Calculations on orthorhombic HfTaMo (space group Imma) with GGA-PBEsol yield a logarithmic mean energy of the phonons that couple of 14.5 meV, a London penetration depth without defects of 51 nm, a coherence length without defects of 832 nm, a product of λ and the phonons' mean square energy of 123 meV² and a depairing current density without defects of 5 MA/cm².
Calculations on tetragonal Th3Ti2N6 (space group I4/mmm) with r²SCAN yield an energy of formation of -1.8 eV/atom.
With PBE+D3, we obtain for orthorhombic Ba2BiAs2 (space group Immm) a calculated band gap of 0.0 eV.
Calculations on monoclinic Ca4Si9O19F6 (space group P2) with r²SCAN yield an electronic permittivity of 2.32, a lowest optical vibration at Γ of 29 cm⁻¹ and a highest vibration at Γ, with the longitudinal shift of 1249 cm⁻¹.